Calculated properties

ZnAgZr2 (P4/mmm, no. 123) was studied in mBEEF, where its formation energy equals -0.19 eV/atom.
Within PET-OMAD-S (machine-learned potential), Sc2PSe (P4/mmm) is found to have a formation energy of -1.68 eV/atom.
CuAgHf4 (P4/mmm, no. 123) was studied in TM, where its formation energy equals -0.12 eV/atom.
Within DFT (LDA), SbGaTe3 (P2_1/m, no. 11) is found to have a formation energy of -0.11 eV/atom.
Within hybrid DFT (HSE06), Ta2Ge (I4/mmm) is found to have a formation energy of -0.25 eV/atom.
AuIn (I41/amd) was studied in WC, where its formation energy equals -0.09 eV/atom. In the lab, AuIn (phase not stated) shows a formation enthalpy of -10.8 kcal/mol, or -0.234 eV/atom (298.15 K).
AlZnMg2 (P6_3/mmc, no. 194) was studied in hybrid DFT (HSE06) (remark: doubtful: it includes the strain energy of another functional's geometry), where its formation energy equals 0.04 eV/atom.
Au5Pd3Pt4 (Cm, no. 8) was studied in hybrid DFT (HSE06), where its formation energy equals -0.05 eV/atom.
Within rev-vdW-DF2, Pt4S3Se5 (P3m1, no. 156) (remark: doubtful: it includes the strain energy of another functional's geometry) is found to have a formation energy of -0.40 eV/atom.
AuNiRuV (Pmmm, no. 47) was studied in DFT (LDA) (remark: doubtful: it includes the strain energy of another functional's geometry), where its formation energy equals -0.03 eV/atom.
Within DFT-PBEsol, CsMgBeCl5 (P1) is found to have a formation energy of -1.79 eV/atom.
Within vdW-DF-cx, Cu4Li2Pt (I4/mmm, no. 139) is found to have a formation energy of -0.01 eV/atom.
Al3BSbAs3 (Amm2) was studied in SevenNet-0 (machine-learned potential), where its formation energy equals -0.20 eV/atom.
MoWTaTi (Pmmm, no. 47) was studied in rSCAN, where its formation energy equals -0.04 eV/atom.
Within PET-MAD-S 1.6+D3(BJ) (machine-learned potential), Ga2ZnSiN4 (I-42m, no. 121) is found to have a formation energy of -0.88 eV/atom.
IrRuGe4 (P4/mmm) was studied in RPA@r2SCAN, where its formation energy equals -0.03 eV/atom.
Al7P2As5 (R3m, no. 160) was studied in DFT (r2SCAN), where its formation energy equals -0.66 eV/atom.
Within DFT-PBEsol, SnCaNaK (F-43m, no. 216) is found to have a formation energy of -0.29 eV/atom.
Within PET-OMat-S (machine-learned potential), GaBP2 (P-4m2, no. 115) is found to have a formation energy of -0.20 eV/atom.
Ga3In3As4Sb2 (P3m1, no. 156) was studied in DFT-PBEsol, where its formation energy equals -0.15 eV/atom.
Within hybrid DFT (HSE06), CdRhIrTi (F-43m, no. 216) is found to have a formation energy of -0.65 eV/atom.
Within DFT-PBEsol, BaMgSi (P4/nmm, no. 129) is found to have a formation energy of 0.17 eV/atom.
LaPdPb2Si (I4mm) was studied in DFT (r2SCAN), where its formation energy equals -0.49 eV/atom.
Al3Ga2P3As2 (R3m, no. 160) was studied in DFT (LDA) (remark: doubtful: it includes the strain energy of another functional's geometry), where its formation energy equals -0.49 eV/atom.